DFT results

Calculations on O at the Ir Σ3 (112)[1-10] symmetric tilt GB (fcc) (solute on the Ir site 0.2 Å away from the interface plane, boundary area of 0.72 nm² per solute atom) with r2SCAN (remark: this method missed its lab check; the solute relaxes over 1 Å off that site) yield an impurity segregation energy with respect to the substitutional position in bulk Ir (negative = attractive) of -0.59 eV.

With DD-PBE0 on HSE06 geometries, we obtain for Tc on Si's site in diamond cubic Si in Fd-3m (charge 0, spin 1/2, about D2d symmetry, nucleus: Si with 4 Si at 2.36 Å, 7.69 Å from the atom with the most spin, mean of 4 alike) a N↑ − N↓ in the atom's Voronoi cell of 0.003 electrons.

Calculations on Cl interstitial in amorphous In-Ga-Zn-O (In:Ga:Zn = 1:3:6) (at a site where it rests at charge -1 as a chloride ion, with Cl bonded to Zn at 2.43 Å, Ga at 2.51 Å, Zn at 2.79 Å, Fermi level at the conduction band minimum, against ½Cl2) with HISS (remark: a learned potential made the glass; not checked against measurements; one site in one model) yield an E_form, charge state -1 of -1.40 eV.

Calculations on an As atom occupying a Si lattice site complexed with a F atom occupying an O lattice site (AsSi–FO) in quartz (silicon dioxide) in P3_221, no. 154 (global-minimum configuration found for each charge state) with HSE06 (remark: energies and stresses disagree on it; not checked against measurements) yield a pressure coefficient of the (0/-2) charge transition level with respect to the valence band edge of -46 meV/GPa and a pressure dependence of the (0/-2) level depth below EC, d(EC − ET)/dP of 151 meV/GPa.

With rev-vdW-DF2//r2SCAN+rVV10, we obtain for the etch step *Hf + *OH + HCl(g) + H2O(g) → *Hf-Cl + H2O(g) + H2O(g) (HCl turning OH into H2O, with H2O as the proton's relay) on hydroxylated m-HfO2(001) [7.6 bridging OH nm⁻²] (surface unit cell of 1.06 nm²) (remark: not checked against measurements; a better way to the gas may need less) a total desorption energy of both gaseous products of 1.79 eV.

With PBEsol, we obtain for rutile TiO2 with 2 P for Ti and 2 N for O in 8 formula units (lowest arrangement found, stress-free, space group C2, the ideal rutile cell's axes a ≤ b, single domain at 0 K and fixed strain) (remark: the same calculation in r2SCAN+rVV10 missed its lab check; the rutile cell is partly reconstructed; undoped rutile TiO2 comes out much too soft) a lowest principal static dielectric constant of 11.6, an intermediate principal component of the diagonalized static dielectric tensor of 23.2 and a maximum principal static relative permittivity of 48.0.

With r2SCAN, we obtain for a Zn atom (bonded to 5 O; 2.29 Å from the defect) at an O vacancy holding one H (charge -1; as H on metal; the missing O was bonded to 2 In and 2 Zn; nearest metals In at 2.1 Å, Zn at 2.2 Å, Zn at 2.3 Å, In at 2.4 Å and In at 2.8 Å) in non-crystalline In–Ga–Zn oxide with [In]:[Ga]:[Zn] = 4:2:3 (remark: such values missed their lab check; a learned potential made the glass; it may ionize in a larger cell; metals trap two of the electrons, and in HSE06 such forms are almost never as stable as charge +1) a ⁶⁷Zn quadrupolar coupling constant C_Q of 20.9 MHz and an EFG tensor asymmetry of 0.33.

With r2SCAN, we obtain for an H atom (neighbours Ga at 1.59 Å (which has 3 O), Zn at 2.02 Å (4 O); nearest O at 2.46 and 2.69 Å) at an O vacancy holding one H (charge 0; as H on metal; the missing O was bonded to 2 In, 1 Ga and 1 Zn; nearest metals Zn at 2.0 Å, Ga at 2.2 Å, In at 2.6 Å, In at 2.9 Å and Ga at 3.2 Å) in amorphous InGaZnO4 of low density (4.75 g/cm³) (remark: a learned potential made the glass; this form is never the stable one in HSE06) a s contribution to the local spin moment in the PAW sphere of 0.003 electrons.

Calculations on an isolated Co⁰–Os⁰ atom pair (lowest state found, impact parameter b = 0, vs. Ecm) with scalar-relativistic MP2 (remark: not checked against measurements; lacks spin-orbit coupling, which matters here; less sure, as one determinant describes the pair poorly; far from CCSD(T), as second order isn't enough) yield a distance of closest approach r0 at E = 1 eV of 1.586 angstrom and a distance of closest approach r0 at E = 3 eV of 1.526 angstrom.

Calculations on a freestanding (011)-oriented Hf0.5Zr0.5O2 thin film 8 cation layers thick, cut from the ferroelectric orthorhombic Pca2_1 phase (polar axis along c, alternating Hf and Zr planes, clean surfaces labeled by the as-cut polarization) with r2SCAN+rVV10 (remark: not checked against measurements; the film left that phase as it relaxed, and what it became depends on the search; the k-mesh can miss a band edge) yield an ionization energy I at the face with positive polarization charge of 6.17 eV, an IP (P⁻ surface) of 6.17 eV, an electron affinity χ of the positively poled surface of 2.00 eV, a P− surface electron affinity of 2.00 eV and a calculated band-gap energy (counting any surface states) of 4.16 eV.

With rev-vdW-DF2, we obtain for P in place of one Al atom 4.9 Å below the Al/Sc-terminated Al3Sc(111) surface a height of P relative to the top atomic plane of the clean surface of -4.97 angstrom, an off-site displacement of P of 0.06 angstrom, a P–Sc nearest-neighbour distance of 2.70 angstrom, a P–Al nearest-neighbour distance of 2.92 angstrom, a Bader effective charge of P of -1.52 e and a largest atomic displacement in the host lattice of 0.23 angstrom.

Calculations on the reaction C4H12NOSi* + H* → C4H13NOSi at a full inhibitor layer of bis(dimethylamino)dimethylsilane (bound by SiMe2(NMe2)2 + H* → SiC4H12N* + C2H7N; 1.4 per nm²) on OH-covered Cu2O(100) (5.6 bridging OH per nm²), a model for native Cu oxide (1.43 nm² surface unit cell) with optB88-vdW//r2SCAN+rVV10 (remark: r2SCAN+rVV10 missed its lab check on layers' densities and losses; its electronic state is in doubt) yield a ΔEr (gaseous product desorbed) of 3.52 eV and a byproduct desorption energy, E_des of 1.60 eV.

With PW6B95-D3(BJ)//ωB97X-D3(BJ), we obtain for the silylation channel of the gas-phase CuCl + SiH4 reaction leading to Cu(SiH3) + HCl (remark: not checked against measurements) an enthalpic barrier at 298 K from infinitely separated reactants along the singlet reaction path of 80.5 kJ mol⁻¹.

Calculations on free-standing monolayer 2H-MoS2 with Cl replacing S next to a vacancy of S in the opposite S plane with rev-vdW-DF2 yield a most stable charge state for EF at midgap of 0.00 e.

With r2SCAN, we obtain for polar Pca2₁ HfO2 with cation-site fractions of 12.5% In and 12.5% Ta (cell and ions relaxed to zero stress, single Hf24In4Ta4O64 SQS cell) an εr^S (static, mean) of 22.8, a low-frequency dielectric constant along [100], the long axis, at constant strain of 20.0, a strain-clamped static dielectric constant εbb of 25.0 and a static relative permittivity εr along the polar c-axis at constant strain of 23.5.

With r2SCAN, we obtain for a free-standing 1.84 nm thick (110) film of CuAl2 in I4/mcm (17 atomic layers, both faces Al-terminated and cut 1.35 Å above the next Al layer) (remark: this method missed its lab check on elements' work functions) an electron work function of 4.50 eV.